{"formula": "tetragonal TiMn2Ga5", "sg": "I4/mmm, #139", "case": "(1 0 0) surface plane, 3.8 Å slab", "xc": "vdW-DF-C09", "density of states within about 0.2 eV of the Fermi level [states/eV per atom]": 1.143, "spin polarisation near the Fermi level [%]": -28.41, "largest spin moment on one atom [μB]": 3.242}
{"formula": "tetragonal GdCoSi3", "sg": "I4mm, #107", "xc": "HSE06", "density of states within about 0.2 eV of the Fermi level [states/eV per atom]": 0.237, "spin polarisation near the Fermi level [%]": -0.32, "largest spin moment on one atom [μB]": 7.068}
{"formula": "tetragonal CaAuZn3", "sg": "I4mm, #107", "case": "(1 0 0) surface plane, 6.1 Å slab", "xc": "HSE06", "remark": "doubtful", "density of states within about 0.2 eV of the Fermi level [states/eV per atom]": 0.354}
{"formula": "rhombohedral Fe4Ni", "sg": "R-3m, #166", "xc": "r2SCAN-L", "density of states within about 0.2 eV of the Fermi level [states/eV per atom]": 0.994, "spin polarisation near the Fermi level [%]": -71.08, "largest spin moment on one atom [μB]": 2.713}
{"formula": "monoclinic K2N2F", "sg": "C2/m, #12", "xc": "BLYP", "density of states within about 0.2 eV of the Fermi level [states/eV per atom]": 0.534}
{"formula": "MnAu4Ag", "sg": "P4/mmm", "xc": "vdW-DF-C09", "remark": "not the ground state", "density of states within about 0.2 eV of the Fermi level [states/eV per atom]": 0.380, "spin polarisation near the Fermi level [%]": -23.31, "largest spin moment on one atom [μB]": 4.012}
{"formula": "trigonal Hf3Co2NiSi3", "sg": "P3m1, #156", "case": "(11-20) surface plane, 5.9 Å slab", "xc": "PBEsol", "density of states within about 0.2 eV of the Fermi level [states/eV per atom]": 0.848}
{"formula": "ThSe", "case": "(110) surface slab, around 10 angstroms thick, outermost thorium swapped out for yttrium", "xc": "v2-sregTM", "density of states within about 0.2 eV of the Fermi level [states/eV per atom]": 0.705}
{"formula": "tetragonal CaLaSe2", "sg": "I4_1/amd, #141", "xc": "HSE06", "density of states within about 0.2 eV of the Fermi level [states/eV per atom]": 0.333}
{"formula": "rhombohedral NiCu3Al3", "sg": "R3m, #160", "xc": "HSEsol", "density of states within about 0.2 eV of the Fermi level [states/eV per atom]": 0.263}
{"formula": "trigonal La2Pd6Zn", "sg": "P-3m1, #164", "case": "(0001) surface plane, 11.7 Å slab", "xc": "BEEF-vdW", "density of states within about 0.2 eV of the Fermi level [states/eV per atom]": 0.191}
{"formula": "monoclinic Pd3AgZn", "sg": "C2/m, #12", "xc": "r2SCAN", "density of states within about 0.2 eV of the Fermi level [states/eV per atom]": 0.340}